DFT results

| Crystal | Space group | System | experimental value | Method | Remark | Bulk modulus B [GPa] |
|---|---|---|---|---|---|---|
| Ba2CdSeO6 | Fm-3m, #225 | - | - | MACE-MPA-0 (machine-learned potential) | - | 93 |
| ordered TaPdGe0.5Si0.5 | Pmc2_1, #26 | - | - | MACE-MPA-0 (machine-learned potential) | - | 206 |
| YFeC2 | Cc | - | - | PET-OMat-S (machine-learned potential) | - | 159 |
| ordered Zr0.5Ti0.5S1.75Se0.25 | Cm, #8 | - | - | MACE-MPA-0 (machine-learned potential) | - | 44 |
| ordered FeAl1.5Ga0.5 | Fd-3m, #227 | - | - | SevenNet-l3i5 (machine-learned potential) | - | 120 |
| Hg3Zn2S2Te3 | Imm2 | - | - | PET-OMat-S (machine-learned potential) | - | 43 |
| Y6Cu4AgAu | I4/mmm, #139 | - | - | MACE-MPA-0 (machine-learned potential) | - | 71 |
| RbKGeF6 | P312 | - | - | DFT (PBEsol) | - | 20 |
| MnPd3Co3Pt | P4mm, #99 | - | - | PET-OMat-S (machine-learned potential) | - | 142 |
| Co4AgTi5 | P4/mmm, #123 | - | - | PET-OMat-S (machine-learned potential) | - | 139 |
| Ta2MnIn | P4/mmm | - | - | vdW-DF2 | - | 131 |
| ordered In0.25Ga0.75Ni | R-3m, #166 | - | - | MACE-MPA-0 (machine-learned potential) | - | 126 |
| Sc2Al2GaN5 | R-3m | - | - | DFT (PBEsol) | - | 232 |
| ordered Ge1.5Si1.5C2 | Imm2, #44 | - | - | PET-OMat-S (machine-learned potential) | - | 143 |
| CrPt5 | P4/mmm, #123 | - | - | r2SCAN meta-GGA | - | 242 |
| TaMoC2 | P-6m2, #187 | - | - | r2SCAN meta-GGA | - | 331 |
| ScYAl2O6 | P-3m1, #164 | - | - | DFT (PBEsol) | - | 195 |
| β-Cr2N | P-31m | - | bulk modulus 275 GPa | r2SCAN meta-GGA | - | 311 |
| Hg3S2Te | P63mc | - | - | Stillinger-Weber (force field) | - | 56 |
| TaPt3 | Pmmn, #59 | - | - | PET-OMat-S (machine-learned potential) | - | 256 |
| Hf6InGaN | P3m1, #156 | - | - | r2SCAN meta-GGA | - | 131 |
| Nb3Mo3GaGe | R3 | on the lattice of Nb3Mo3SnGe | - | PET-OMAD-S (machine-learned potential) | - | 160 |
| TaNbCN | C2, #5 | - | - | SevenNet-l3i5 (machine-learned potential) | - | 292 |
| SnTe3 | P4/mmm, #123 | - | - | DFT (PBEsol) | - | 52 |
| BaIrAlO6 | P-31m, #162 | - | - | SevenNet-l3i5 (machine-learned potential) | - | 74 |
| Cu2Cr3NbS8 | R-3m, #166 | - | - | SevenNet-0 (machine-learned potential) | - | 92 |
| TaMoW2Co8 | P3m1, #156 | - | - | DFT (PBEsol) | - | 302 |
| KIn3P2Te2 | P-4m2, #115 | - | - | SevenNet-l3i5 (machine-learned potential) | doubtful: the cell is unstable against strain in DFT | 31 |
| Ti5In3 | Cmmm, #65 | - | - | PET-OMAD-S (machine-learned potential) | - | 102 |
| CdSiF6 | R-3, #148 | - | - | DFT (PBEsol) | - | 25 |
| B4N3P | Amm2, #38 | - | - | PET-OMAD-S (machine-learned potential) | - | 275 |
| Mg2MnPN4 | Fmm2, #42 | - | - | r2SCAN meta-GGA | - | 164 |